With revTPSS, we obtain for Ag2 Ge1 Mg1 Se4 [Ama2] a density of states within about 0.4 eV of the Fermi level of 0.393 states/eV per atom.
Calculations on Y3Rh2ZnAu2 [Ama2] (+4.5% shear strain between [100] and [001]) with GGA-PBEsol yield a density of states within about 0.4 eV of the Fermi level of 0.605 states/eV per atom, an energy relative to the unstrained cell of 5.811 meV/atom and a shear stress of 2.078 GPa.
With DFT-LDA, we obtain for Mo3 S1 Se7 Ti1 [Cm] (at 4 GPa) a density of states within about 0.4 eV of the Fermi level of 0.341 states/eV per atom.
With DFT-LDA, we obtain for Mo2 Nb1 S8 Zr1 [P6̄m2] a density of states within about 0.4 eV of the Fermi level of 0.322 states/eV per atom.
Calculations on Ag3 Hg1 Ti4 Zr4 [I4mm] with SOGGA yield a density of states within about 0.4 eV of the Fermi level of 0.898 states/eV per atom.
Calculations on Ag1 Au8 Sn2 [C2/m] (-1.5% uniaxial strain along [100]) with vdW-DF-cx yield a density of states within about 0.4 eV of the Fermi level of 0.293 states/eV per atom.
Calculations on C14 Laves phase TiCr₂ (-2% biaxial strain in the (0001) plane) with optB88-vdW yield a density of states within about 0.4 eV of the Fermi level of 0.856 states/eV per atom.
With r²SCAN+SOC, we obtain for Au2 In1 Pd7 Sn2 [Cm] a density of states within about 0.4 eV of the Fermi level of 0.405 states/eV per atom.
Calculations on YbFe2Ge2 [I4/mmm] (spins ferromagnetic) with r2SCAN meta-GGA (remark: doubtful) yield a density of states within about 0.4 eV of the Fermi level of 2.343 states/eV per atom and a spin polarisation near the Fermi level of 8.38 %.
With r2SCAN meta-GGA, we obtain for Mn1 Ru1 Sc4 [Pmmn] a density of states within about 0.4 eV of the Fermi level of 0.828 states/eV per atom, a spin polarisation near the Fermi level of -8.98 % and a largest spin moment on one atom of 3.878 μB.
Calculations on Cd7 S5 Se1 Te1 [R3m] (at 1.5 GPa) with GGA-PBEsol yield a density of states within about 0.4 eV of the Fermi level of 0.134 states/eV per atom.
Calculations on Er1 Pt1 Sb1 [P4₂/mmc] with GGA-PBEsol yield a density of states within about 0.4 eV of the Fermi level of 1.976 states/eV per atom, a spin polarisation near the Fermi level of -77.85 %, a largest spin moment on one atom of 2.483 μB and an energy relative to the F-43m order of 287.4 meV/atom.
With r²SCAN+rVV10, we obtain for Se3 Te1 W1 Zr1 [P3̄m1] a density of states within about 0.4 eV of the Fermi level of 0.235 states/eV per atom.
With SOGGA, we obtain for Cu2Fe2TeO6 [C2/m] a density of states within about 0.4 eV of the Fermi level of 0.473 states/eV per atom, a spin polarisation near the Fermi level of -9.05 % and a largest spin moment on one atom of 3.598 μB.
With HSE06 hybrid DFT, we obtain for Pd2 Pt13 [P1̄] a density of states within about 0.4 eV of the Fermi level of 1.224 states/eV per atom.
Calculations on Al1 Ir2 Zn1 [Fm3̄m] with WC (remark: doubtful) yield a density of states within about 0.4 eV of the Fermi level of 0.276 states/eV per atom.
With r2SCAN meta-GGA, we obtain for Sc4Rh8Zn2CdGa [I4/mmm] a density of states within about 0.4 eV of the Fermi level of 0.386 states/eV per atom.
With SCAN, we obtain for Ni1 Re1 Sn1 [P4̄3m] a density of states within about 0.4 eV of the Fermi level of 0.875 states/eV per atom, a spin polarisation near the Fermi level of 14.51 % and a largest spin moment on one atom of 0.722 μB.
With r²SCAN+rVV10, we obtain for Se6 Sn1 Te4 Zr4 [P3m1] a density of states within about 0.4 eV of the Fermi level of 0.189 states/eV per atom.
Calculations on C3 Hf2 N4 Zr5 [R3m] (at 4 GPa) with GGA-PBEsol yield a density of states within about 0.4 eV of the Fermi level of 0.241 states/eV per atom.
Calculations on MnRhAsO [Pmmn] (spins up-up-down-down) with r2SCAN meta-GGA yield a density of states within about 0.4 eV of the Fermi level of 0.331 states/eV per atom, a largest spin moment on one atom of 4.165 μB and an energy relative to the parallel start of 36.20 meV per Mn atom.
As measured, Li (phase not stated) has a Young's modulus of 11.47 GPa (83 K). As measured, Li (β (bcc, A2), Im-3m) has a shear modulus of 4.2 GPa. Calculations on lithium (Li) [I4/mmm] with GGA-PBEsol yield a density of states within about 0.4 eV of the Fermi level of 0.476 states/eV per atom, a shear modulus (Hill average) of 4.66 GPa, a Young's modulus (Hill average) of 12.54 GPa, an elastic constant C11 of 28.52 GPa, an elastic constant C12 of 1.53 GPa and an elastic constant C13 of 11.17 GPa.
Calculations on Sr3Ta2HfO9 [P-3m1] with rev-vdW-DF2 yield a density of states within about 0.4 eV of the Fermi level of 0.214 states/eV per atom.
Calculations on Cs1 Te5 U1 Zr1 [Pmma] (+0.75% shear strain between [001] and [010]) with HSE06 hybrid DFT yield a density of states within about 0.4 eV of the Fermi level of 0.234 states/eV per atom, a spin polarisation near the Fermi level of 9.56 % and a largest spin moment on one atom of 1.996 μB.
Calculations on Mg5Pt6Al [Immm] with AM05 yield a density of states within about 0.4 eV of the Fermi level of 0.231 states/eV per atom.
Calculations on Fe4S5 [Cmcm] with HSE06 hybrid DFT yield a density of states within about 0.4 eV of the Fermi level of 0.228 states/eV per atom and a spin polarisation near the Fermi level of 65.49 %.
With rMS-RPBEl, we obtain for CoMn [P4/mmm] (on the lattice of IrMn) a density of states within about 0.4 eV of the Fermi level of 0.855 states/eV per atom, a spin polarisation near the Fermi level of -40.98 % and a largest spin moment on one atom of 3.730 μB.
With MS1, we obtain for As3 Ga5 In1 N3 [Pmm2] a density of states within about 0.4 eV of the Fermi level of 0.043 states/eV per atom.
Calculations on Sc2V2O7 [C2/m] (spins alternating (110) planes) with GGA-PBEsol yield a density of states within about 0.4 eV of the Fermi level of 0.526 states/eV per atom, a largest spin moment on one atom of 0.001 μB and an energy relative to the ferromagnetic start of 212.2 meV per V atom.
Calculations on Ga1 Ni1 Zr4 [P4/mcc] with GGA-PBEsol yield a density of states within about 0.4 eV of the Fermi level of 1.230 states/eV per atom.
With MS1, we obtain for Ga1 Se4 Te4 W4 [F4̄3m] a density of states within about 0.4 eV of the Fermi level of 0.610 states/eV per atom.
Calculations on Co4 Pt1 [I4/m] (spins 120° spiral) with DFT-LDA yield a density of states within about 0.4 eV of the Fermi level of 2.225 states/eV per atom and a largest spin moment on one atom of 0.004 μB.